Calculated properties

[DD-r2SCAN] InGaZnO4 (P2/m), (O_i + Hf_In) complex, with its cations ordered, on the In site with 6 O neighbours at a mean 2.19 Å, net spin 1 μB at charge 0 and 0 μB at charge -1 (remark: one charge is never the lowest (negative U)): acceptor level (1-/0) above E_v = 2.92 eV, acceptor level (1-/0) below E_c = 1.16 eV
[G0W0@ωB97X-D3(BJ)//ωB97X-D3(BJ)] gaseous BCl2(acac), name: (acetylacetonato)dichloroborane: binding energy of occupied level 1 counted down from the HOMO, degenerate levels counted once = 10.2 eV, binding energy of occupied level 2 counted down from the HOMO, degenerate levels counted once = 10.3 eV, binding energy of occupied level 3 counted down from the HOMO, degenerate levels counted once = 10.7 eV, binding energy of occupied level 4 counted down from the HOMO, degenerate levels counted once = 11.2 eV, binding energy of occupied level 5 counted down from the HOMO, degenerate levels counted once = 12.0 eV, binding energy of occupied level 6 counted down from the HOMO, degenerate levels counted once = 12.6 eV
[r2SCAN] α-Ge, (Li_i + B_Ge) complex, at the measured lattice, charge 0, C3v symmetry, local vibrational mode: the 4th highest of 4 (remark: may depend on the cell's size and k-points): kinetic energy distribution (KED) fraction for the Li atom in the defect = 0.77, kinetic energy fraction of the mode localised on the largest contributor of the 3 Ge neighbours at 2.53 Å from the defect Li = 0.04, squared amplitude of the normalized mass-weighted eigenvector on a Ge atom 2.53 Å from the defect Li, 2nd largest of 3 such values = 0.03, kinetic energy distribution (KED) fraction for the B atom in the defect = 0.03, squared amplitude of the normalised mass-weighted eigenvector on a Ge atom 2.53 Å from the defect Li, 3rd largest of 3 such values = 0.03, kinetic energy fraction of the mode localised on the largest contributor of the 3 Ge neighbours at 2.20 Å from the defect B = 0.02
[HSE06 ΔSCF on r2SCAN geometries] alpha-GaN, (In_Ga + B_Ga) complex, charge 0, atom: In with 4 N at 2.10 to 2.14 Å, part of the defect (remark: such values missed their lab check, which had only other elements): In 3d core-level shift with respect to In_Ga in the 0 charge state = 0.06 eV
[DD-PBE0 on HSE06 geometries] α-quartz SiO2 (P3_221), (Ge_Si + Ga_Si) complex, charge 0, spin 1/2, about C1 symmetry, nucleus: Ge with 4 O at 1.71 to 1.81 Å, part of the defect, 1.81 Å from the atom with the most spin (remark: HSE06, which gave the structure, may spread the hole too far): germanium-73 quadrupole coupling constant (QCC) = -40.5 MHz, net spin within the atom's Voronoi cell = -0.008 electrons
[HSE06] theta-Al2O3, (H_i + V_O) complex, charge 0, spin 1/2, on the O site with 3 Al at a mean 1.79 Å, about Cs symmetry, nucleus: Al with 3 O at 1.76 to 1.80 Å and 1 H at 1.93 Å, with the most spin, mean of 2 alike (remark: this charge is never the stable one): ²⁷Al C_Q = 14.1 MHz, nuclear quadrupole coupling asymmetry η = 0.09, net spin within the atom's Voronoi cell = 0.241 electrons, local s-channel spin population (PAW-sphere projection) = 0.046 electrons, atomic p spin population ρ_p (PAW sphere) = 0.057 electrons, N_d↑ − N_d↓ in the atom's PAW sphere = 0.019 electrons
[rev-vdW-DF2 with HSE06 band edges] α-quartz GeO2 (P3_121), Pd_Ge defect, with the pure elements as reservoirs (remark: not checked against measurements): defect formation energy E^f for a mid-gap Fermi level = 6.73 eV, q minimizing the formation energy E_f(q) at E_F = E_g/2 above the VBM = 0.00 e
[ωB97M-V//r2SCAN+rVV10] (100)-oriented LiF surface, ligand transfer F* + Zn(C2H5)2 → C2H5* + ZnF(C2H5), which hands C2H5 to a top Li atom (originally bonded to 5 F), 1.18 nm² cell (remark: r2SCAN+rVV10 missed its lab check on barriers; no saddle was found): activation barrier relative to the adsorbed state = 2.99 eV
[ωB97M-V//r2SCAN+rVV10] F2 adsorbed on aminated monoclinic HfO2(001), with 3.8 bridging NH2 and 3.8 bridging OH per nm², coverage 0.95 per nm², reacted: split into F (on N) and F (on Hf), 1 F-F bond opened (remark: not checked against measurements; the surface is metastable, as it has a lower form; other products may be lower): adsorption energy of the reacted state relative to the gas-phase molecule (negative if exothermic) = -4.64 eV
[RPBE] Cu substituted for Si at the coincidence interface of tetragonal MoSi2(110) and the O-terminated α-quartz SiO2(0001) surface, one solute atom per 1.59 nm², matched at 9:7 surface cells, rotated by 19°, SiO2 strained by 4.4% and 4% (remark: not checked against measurements; an idealized interface, with no sites tried inside the SiO2; the partner has distorted): segregation energy at the most stable site, relative to a substitutional site in bulk MoSi2 (negative = favorable segregation) = -0.61 eV
[r2SCAN+rVV10] clean InN(0001)-(2×2) with In adatoms, reaction Ga(C2H5)3(g) → Ga(C2H5)2* + C2H5* (dissociative adsorption; Ga(C2H5)2 goes to the In adatom and C2H5 to the In rest atom) at an adatom and the nearest rest atom (bare In and bare In), 1.30 nm² cell: Bader charge on the reacting Ga atom in the transition state = 0.86 e, Bader charge on the reacting C atom in the transition state = -0.51 e
[r2SCAN+rVV10] otherwise clean Si0.5Ge0.5(001)-(2×1) coherently strained to Si (−2.0% strain), reaction Ge2H5* → GeH2* + GeH3* (decomposition of an adsorbed fragment; the group's GeH3 moves to a surface Si atom that is three or more bonds from its site, and its Ge atom bonds to a surface Ge atom that is two bonds from its site) at the two atoms of one dimer (Si-Ge2H5 and Si-H), 2.36 nm² cell (remark: a bare dimer is flat rather than buckled in some state; a state with two lone dangling bonds may have a lower, spin-polarized form; its electronic state is in doubt; one random arrangement of the alloy; other bonds change too; the surface rearranged as it relaxed): ΔE_ZPE of the reaction = -0.02 eV
[r2SCAN+rVV10 on rev-vdW-DF2 geometries] bare Cu(100) substrate, ordered monolayer of the amine C6H7N (R-NH2 → RNH2*, R = phenyl), 5.26 molecules per nm², 2 per cell (remark: this kind of calculation missed its lab check; such changes were mostly too negative; not every molecule is bonded to the surface): work function shift relative to the uncoated surface = -1.62 eV
[HSE06-D3(BJ)//r2SCAN+rVV10] Si(100)-(2×1), with one H on each dimer atom, etch step I(g) → I (on its neighbour Si and a further Si), with the surface's Si-Si parted (the first reaction of I• near the Si-Si back bond of (*Si)2(*SiH)SiI), 1.18 nm² cell (remark: not checked against measurements; the gas has taken charge in one state, which semilocal DFT tends to put too low; without the halogen atom's spin-orbit coupling): pre-reaction adsorption energy, negative for a bound state = -0.53 eV
[r2SCAN] extra Co atom in densified amorphous SiO2, charge +3, mean over cells' lowest sites (remark: the glass is a bond-switching model; charge or spin leaves the guest in some cells): QTAIM charge of Co = 1.59 e, total spin moment of the cell = 4 μB
[r2SCAN+rVV10//rev-vdW-DF2] bond-breaking step (CH3)3CNH2* → CH3C(CH2)(CH3)NH2* + hydrogen adatom on ruthenium (0001) with a preadsorbed PF3 density of 2.9 nm⁻², 1.02 nm² cell (remark: the same calculation in rev-vdW-DF2 missed its lab check on clean surfaces' barriers): activation energy from the adsorbed reactant = 0.70 eV, TS energy shift, covered minus clean surface, gas-referenced = -0.05 eV
[HSE06 ΔSCF on r2SCAN+rVV10 geometries] hydroxylated (0001) slab of wurtzite ZnO (bridging OH: 5.6 nm⁻²), surface Zn atom (bonded to 4 O; 1.3 Å below the adsorbate-free surface's top heavy atom; one of 3 alike) beside reacted AlEt3 (split into C4H10Al (on O) and C2H5 (on Zn)), coverage 0.92 per nm² (remark: its lab check passed, but had no case like this; the slab has an unscreened polarization field; the slab's own field lowers the top's lines by roughly 0.2 eV against the substrate's; its calibration, in a metal, may not carry over; other products may be lower): Zn 2p3/2 core ionization energy (relative to the vacuum level of the surface with no adsorbate, calibrated using one experimental peak) = 1024.49 eV
[r2SCAN] Si3Ge in the P-4m2 structure with 6.25% substitution of Ge by V (7.5×10²⁰ cm⁻³), ordered alloy, periodic array of neutral dopants, at the undoped r2SCAN lattice, no spin-orbit coupling (remark: not checked against measurements): average energy of the spin-minority V d-derived level within the conduction band, referenced to the valence-band maximum = 1.44 eV, bottom of the V d level in the conduction band in the minority-spin channel, referenced to the valence band maximum = 0.60 eV, upper edge of the minority-spin V d resonance in the conduction band relative to the VBM = 2.55 eV, occupancy of the minority-spin V d level in the conduction band = 0.0 %, fraction on the vanadium atom of the minority-spin V d level in the conduction band = 48 %
[HSE06] interstitial oxygen near the interface between amorphous Al2O3 and the underlying amorphous InGaZn4O7, 5.7 Å into the amorphous InGaZn4O7 from interface 1, bonded to 1 Ga + 2 Zn at charge +1, bonded to 3 Ga at charge -2 (remark: one site in one model; the glass itself may hold the carrier; includes a wider rearrangement of the stack; the defect moves or rebonds away from this site; not converged with the cell's size; its depth differs with its charge; this method missed its lab check): defect level (0/-2) above E_V of a-InGaZn4O7 = 1.66 eV, depth of the (0/-2) defect level below the conduction band edge of amorphous InGaZn4O7 = 0.81 eV, defect level (0/-2) above E_V of a-Al2O3 = 1.44 eV, depth of the (0/-2) defect level below the conduction band edge of amorphous Al2O3 = 4.00 eV
[r2SCAN with semicore states] amorphous mixed oxide of indium, gallium and zinc in the atomic proportions 1:4:1, O atom (bonded to 1 In, 1 Ga and 1 Zn at 1.84 to 2.04 Å), defect-free, quenched sample 4 (remark: such values missed their lab check; a learned potential made the glass): ¹⁷O C_Q = 5.69 MHz
[HISS] interstitial H near the SiO2/Al0.25Ga0.75N interfaces on both polar faces, 1.0 Å into the amorphous SiO2 from interface 1, the metal face, (0001), of Al0.25Ga0.75N against SiO2, bonded to 1 O at charge +1, bonded to 1 Ga at charge -1 (remark: one site in one model; the H stays a proton, with its electrons on the stack's own atoms; the same calculation in HSE06 missed its lab check): effective correlation energy U_eff at charge state 0 = -1.50 eV
[B3LYP-D4/C-PCM] first intermediate, In-P oxidation of In(OH)2(H2O)-PH2 (InP cluster) by Br2, aq., 3 further explicit waters, etchant at 1 mol/L, multistep oxidation; at this point: with the bond whole and no new group other than water on the metal after the oxidant has split: In–P_LG distance (LG: leaving group) = 2.912 Å
[HSE06 on r2SCAN geometries] amorphous In2O3, O atom (bonded to 3 In; 2.92 Å from the defect) at an O vacancy with one H 3.8 Å away (charge -1; as H on metal; the missing O was bonded to 3 In; the metals nearest to the vacant site are In at 1.8 Å, In at 1.9 Å, In at 2.2 Å, In at 3.5 Å and In at 3.5 Å) (remark: such values missed their lab check; a learned potential made the glass; it may ionize in a larger cell; metals trap two of the electrons, and in HSE06 such forms are almost never as stable as charge +1): ¹⁷O C_Q = 5.52 MHz
[harmonic transition-state theory on optB88-vdW//rev-vdW-DF2] decomposition of AlH(CH3)2* to AlH(CH3)* + CH3* on I-covered Al/Sc-terminated Al3Sc(111) at 5.2 I/nm², 1.16 nm² cell (remark: the same calculation in rev-vdW-DF2 missed its lab check on clean surfaces' barriers; an adsorbed state may be short-lived; only an estimate, as no saddle converged): log10 of the forward rate constant in s⁻¹ at 200 °C = 2.0, log10 of the forward rate constant in s⁻¹ at 300 °C = 3.7, log10 of the forward rate constant in s⁻¹ at 400 °C = 4.9
[HSE06 ΔSCF on r2SCAN+rVV10 geometries] β-Si3N4(0001) termination carrying 6.0 OH + 6.0 NH per nm², F atom (bonded to W; accepting 2 H bonds from O) of intact adsorbed WF6, coverage 0.67 per nm² (remark: not checked against measurements; the surface is metastable, as it has a lower form; a bond of the surface opens): ΔBE(F 1s) vs. F bonded to W in WF6(g) = -3.17 eV
[HSE06 on r2SCAN geometries] amorphous mixed oxide of indium, gallium and zinc in the atomic proportions 2:3:1, O atom (bonded to 3 Ga; 3.03 Å from the defect) at an O vacancy with one H 2.5 Å away (charge -1; as H on metal; the missing O was bonded to 2 Ga and 1 Zn; the metals nearest to the vacant site are Ga at 1.4 Å, Zn at 1.6 Å, Ga at 2.9 Å, Ga at 3.4 Å and Zn at 3.4 Å) (remark: such values missed their lab check; a learned potential made the glass; metals trap two of the electrons, and in HSE06 such forms are almost never as stable as charge +1): ¹⁷O C_Q = 4.45 MHz
[r2SCAN] amorphous mixed oxide of indium, gallium and zinc in the atomic proportions 1:3:6, O atom (bonded to 1 Ga and 2 Zn; 3.22 Å from the defect) at interstitial H (charge +1; as a hydroxyl; nearest metals Ga at 2.5 Å, Zn at 2.6 Å, In at 3.0 Å, Zn at 3.0 Å and Zn at 3.1 Å) (remark: such values missed their lab check; a learned potential made the glass): ¹⁷O C_Q = -3.07 MHz, asymmetry parameter of the nuclear quadrupole interaction = 0.85
[RPBE] Sb adatom on Al(100) (remark: the same calculation in r2SCAN+rVV10 missed its lab check on barriers): lowest hopping diffusion barrier = 0.643 eV
[PBEsol] isolated Al adatom on H-terminated 4H-SiC(0001) (one H per topmost Si) (remark: the same calculation in r2SCAN+rVV10 missed its lab check on metal adatoms): adsorption energy relative to the free atom (negative = bound) = -0.619 eV
[r2SCAN+rVV10] perovskite-type SrTiO3 in which calcium replaces 6 of the strontium atoms and hafnium replaces 6 of the titanium atoms in 8 formula units, one quasi-random cell, stress-free, space group P1 (remark: not checked against measurements): mean Ti–X distance (X = bonded atom) = 1.954 Å, smallest nearest-neighbor distance around Ti = 1.834 Å, effective co-ordination number of titanium = 5.4, Δr_max(Ti) from the ideal site = 0.14 Å, Δr_max(O) from the ideal site = 0.67 Å
[r2SCAN] HfZrO4 (Pc), (H_i + V_O) complex, on the O site with 2 Hf + 2 Zr neighbours at a mean 2.19 Å, net spin 1 μB at charge 0 and 0 μB at charge -1, in a metastable form at charge 0 (remark: one charge is never the lowest (negative U); one vibration describes it poorly; the host also self-traps holes; such values missed their lab check): emission linewidth at 0 K for hole capture by the -1 charge state = 0.49 eV
[harmonic transition-state theory on r2SCAN+rVV10//rev-vdW-DF2] elementary step CH2NH2* → CHNH2* + H* on the Al/Cu-terminated θ-CuAl2(101) surface (remark: the same calculation in rev-vdW-DF2 missed its lab check on barriers): log10 of the forward rate constant in s⁻¹ at 200 °C = 0.7, log10 of the forward rate constant in s⁻¹ at 300 °C = 2.8, log10 of the forward rate constant in s⁻¹ at 400 °C = 4.3, lg(k_rev/s⁻¹) at 300 °C, site-normalised, unit coverages = 6.3